DFT results

S1 Se1 Si1 in No. 46 by rVV10 (remark: doubtful: it relaxed to a cell whose proportions differ from the given one's by over 8%) -> calculated VBM–CBM gap 1.81 eV
CdHgSeTe in Pm by HSE06 -> calculated VBM–CBM gap 0.50 eV
Hf1 N2 Pt2 Zr3 in No. 156 by optB88-vdW -> calculated VBM–CBM gap 0.00 eV
Pb4 S1 Se2 Te1 in No. 160 by r2SCAN -> calculated VBM–CBM gap 0.77 eV
Hf2 S2 Se4 Ti1 in No. 12 by HISS -> calculated VBM–CBM gap 1.16 eV
Ag1 F2 Na1 in No. 194 by PBEsol+D3(BJ) -> calculated VBM–CBM gap 1.39 eV
Na1 S1 Se1 Y1 in No. 65 by r²SCAN+D3(BJ) -> calculated VBM–CBM gap 2.07 eV
Ruddlesden-Popper Ba2SnO4 in I4/mmm, +1% uniaxial strain along [001], other dimensions held by DD-RSH-CAM -> calculated VBM–CBM gap 5.52 eV
Ir4PdAuZn6 in I4/mmm, +1% uniaxial strain along [001] by HSEsol -> calculated VBM–CBM gap 0.00 eV
As1 S1 Si1 in No. 2, +2.4% axial strain along [100] at fixed cross-section by HSE06+D3 -> calculated VBM–CBM gap 1.88 eV
BaSrBr2I2 in Imma by B3LYP -> calculated VBM–CBM gap 5.11 eV
Rh3P3I5F in P31m by HSE06+D3(BJ) -> calculated VBM–CBM gap 0.78 eV